First-principles data

compound  symmetry  functional  result
Y6Rh2In  Immm  DFT-r2SCAN  n(Y 4d) per atom summed over filled states 2.0; EF-referenced center of mass of the occupied Y 4d partial DOS -1.63 eV; n(Rh 4d) per atom summed over filled states 8.4; EF-referenced center of mass of the occupied Rh 4d partial DOS -2.65 eV; n(In 5s) per atom summed over filled states 1.2; EF-referenced center of mass of the occupied In 5s partial DOS -5.74 eV
PdPtAu2  R3m  DFT-r2SCAN  n(Pd 4d) per atom summed over filled states 9.4; EF-referenced center of mass of the occupied Pd 4d partial DOS -2.10 eV; n(Pt 5d) per atom summed over filled states 9.0; EF-referenced center of mass of the occupied Pt 5d partial DOS -2.69 eV; n(Au 5d) per atom summed over filled states 9.7; EF-referenced center of mass of the occupied Au 5d partial DOS -4.08 eV
LaInBr  R-3m  r2SCAN+rVV10  n(La 5d) per atom summed over filled states 1.9; centroid of the occupied La 5d PDOS (E_VBM = 0) -2.74 eV; n(La 4f) per atom summed over filled states 0.2; centroid of the occupied La 4f PDOS (E_VBM = 0) -1.89 eV; n(In 5s) per atom summed over filled states 1.0; centroid of the occupied In 5s PDOS (E_VBM = 0) -5.82 eV
ErFe6Sn6  Cmcm  DFT-r2SCAN  n(Sn 5p) per atom summed over filled states 2.9; EF-referenced center of mass of the occupied Sn 5p partial DOS -3.86 eV
SrAu2Al3  C2/m  DFT-r2SCAN  n(Au 5d) per atom summed over filled states 9.6; EF-referenced center of mass of the occupied Au 5d partial DOS -5.54 eV; n(Al 3p) per atom summed over filled states 2.5; EF-referenced center of mass of the occupied Al 3p partial DOS -3.35 eV
C12H14AgN7O3  C2/c  r2SCAN+rVV10  n(N 2p) per atom summed over filled states 3.1; centroid of the occupied N 2p PDOS (E_VBM = 0) -5.23 eV; n(H 1s) per atom summed over filled states 0.7; centroid of the occupied H 1s PDOS (E_VBM = 0) -6.20 eV
HfNb2Be9  R-3m  DFT-r2SCAN  n(Hf 5d) per atom summed over filled states 2.8; EF-referenced center of mass of the occupied Hf 5d partial DOS -1.98 eV; n(Nb 4d) per atom summed over filled states 4.1; EF-referenced center of mass of the occupied Nb 4d partial DOS -1.52 eV
Pb2VCl6  R-3  r2SCAN+U+rVV10  n(Pb 6s) per atom summed over filled states 2.0; centroid of the occupied Pb 6s PDOS (E_VBM = 0) -7.86 eV; n(Pb 6p) per atom summed over filled states 1.2; n(V 3d) per atom summed over filled states 3.7; centroid of the occupied V 3d PDOS (E_VBM = 0) -0.95 eV; n(Cl 3p) per atom summed over filled states 5.5